Within r2SCAN, Be12Co [I4/mmm] is found to have a ρ_calc of 2.67 g/cc, an energy above the convex hull of competing phases of 59 meV atom⁻¹, a cohesive energy (E_coh) of 3.88 eV atom⁻¹ and a DOS at EF of 0.15 per eV per atom. When it is measured, the density is 2.493 g/cm³ (X-ray density).

Within r2SCAN, B2IrLaOs [Fdd2] is found to have a ρ_calc of 11.73 g/cc, an energy above the convex hull of competing phases of -23 meV atom⁻¹, a cohesive energy (E_coh) of 7.03 eV atom⁻¹ and a DOS at EF of 0.23 per eV per atom.

B2Ni2VW [Cm] was studied in r2SCAN, where its ρ_calc equals 10.50 g/cc, its cohesive energy (E_coh) equals 6.21 eV atom⁻¹ and its DOS at EF equals 0.49 per eV per atom.

Within r2SCAN, AuBTi2 [Cmcm] is found to have a ρ_calc of 9.22 g/cc, an energy above the convex hull of competing phases of 48 meV atom⁻¹, a cohesive energy (E_coh) of 5.39 eV atom⁻¹ and a DOS at EF of 0.50 per eV per atom.